Calculated properties

crystal	symmetry	case	functional	result	measured
BrCl₅CoNi₂	Cm	-	rev-vdW-DF2	largest spin moment on one atom 2.458 μB; energy of mixing from Ni3Cl5Br and Co3Cl5Br in the Cm structure 3.323 meV/atom	-
Cs2PbSnCl6	P4/mmm	-	PET-OMAD-S (machine-learned potential)	bulk modulus 24 GPa	-
InGaAlP₃ (indium gallium aluminum phosphide)	Imm2	-	GGA-PBEsol	hole mass (harmonic mean over directions) 0.218 m_e	-
hexagonal GaTe	-	ultrathin sheet, layer count 1	PBE+D3(BJ)	ionization energy 5.33 eV	GaTe (C2/m): ionisation energy 4.95 eV
ordered Ga₀.₅Al₀.₅N	Cm	-	WC	calculated widest gap near the Fermi level 2.970 eV; calculated gap between filled and empty levels 2.970 eV	-
ordered In₃Ga₀.₅Al₁.₅BSb₆	P1	-	MACE-MPA-0 (machine-learned potential)	shear modulus (Hill average) 18.83 GPa; Young's modulus (Hill average) 49.78 GPa; highest zone-centre vibration of the computed cell 422.2 cm⁻¹; energy of mixing from In2GaAlSb4 and In2BAlSb4 in the Cm structure -2.212 meV/atom	-
MoB₂ (molybdenum boride)	-	(112̄0) surface slab, around 11 angstroms thick, outermost molybdenum swapped out for niobium	GGA-PBEsol	calculated band gap 0.00 eV	-
ordered Hf₀.₅Zr₀.₅SSe	P3̄m1	neutral sulfur-on-selenium antisite (S_Se), cell size N_atoms = 24	DFT-LDA	calculated widest gap near the Fermi level 0.280 eV; calculated gap between filled and empty levels 0.280 eV	-